First-principles data

adlayer of EtCp on Al-terminated Ni2Al3(10-11), A = 1.21 nm² | r²SCAN+rVV10//rev-vdW-DF2 (remark: not checked against measurements) | mean formation energy per adsorbate (0.8 per nm², against CH4(g) and H2(g)) 6.18 eV | mean formation energy per adsorbate (1.7 per nm², against CH4(g) and H2(g)) 6.33 eV | mean formation energy per adsorbate (2.5 per nm², against CH4(g) and H2(g)) 6.43 eV | mean formation energy per adsorbate (3.3 per nm², against CH4(g) and H2(g)) 6.81 eV | mean formation energy per adsorbate (4.1 per nm², against CH4(g) and H2(g)) 7.10 eV
adlayer of Cp on Al/Cu-terminated θ-CuAl2(101), A = 1.41 nm² | optB88-vdW//rev-vdW-DF2 (remark: not checked against measurements; the surface itself rearranges) | mean formation energy per adsorbate (5.0 per nm², against CH4(g) and H2(g)) 5.76 eV